{"compound": "LaScV₂O₈", "space_group": "I4̄m2", "method": "r2SCANh", "remark": "doubtful: it includes the strain energy of another functional's geometry", "ΔE_mix vs. I41/amd LaVO₄ and I41/amd ScVO₄ [meV/atom]": 65.24}